{"formula": "Hf6ZrSnO16", "sg": "P-42m, tetragonal", "xc": "r2SCAN", "rigidity modulus [GPa]": 48, "Young's modulus [GPa]": 133}
{"formula": "P-3m1 MgBr2(0001) on Fm-3m MgS(100)", "xc": "r2SCAN+rVV10", "interfacial work of separation [J/m2]": 0.210, "smallest cross-interface atomic separation [Å]": 3.58, "interface dipole (ID) [eV]": -0.0931}
{"formula": "R-3m YOF(0001) on R-3m Cs2O(0001)", "xc": "r2SCAN+rVV10", "interfacial work of separation [J/m2]": 0.206, "smallest cross-interface atomic separation [Å]": 3.10, "interface dipole (ID) [eV]": 0.242}
{"formula": "SrBeSiO4", "sg": "P4122, tetragonal", "xc": "PBE0", "PBE0 band gap [eV]": 6.56}